Calculated properties

m-zirconia, carbon-magnesium pair (C$_\text{O}$–Mg$_\text{Zr}$), charge 0, spin 1, on the O site with 3 Zr at a mean 2.09 Å, about C1 symmetry, nucleus: Zr with 6 O at 2.04 to 2.32 Å and 1 C at 2.52 Å, 2.52 Å from the atom with the most spin | HSE06 (remark: the isotropic part lacks core polarization) | ⁹¹Zr anisotropic hyperfine coupling constant b (A∥ = a + 2b): -5.10 MHz
HfZrO4 (Pc), Ta on Hf's site next to Y on Hf's site, polar orthorhombic phase, Hf and Zr in alternate (001) planes, charge +1, spin 1/2, about C1 symmetry, nucleus: Zr with 7 O at 2.04 to 2.26 Å, 3.13 Å from the atom with the most spin | DD-PBE0 on HSE06 geometries (remark: a lower, rearranged state exists; the isotropic part lacks core polarization) | ⁹¹Zr anisotropic hyperfine coupling constant b (A∥ = a + 2b): -0.31 MHz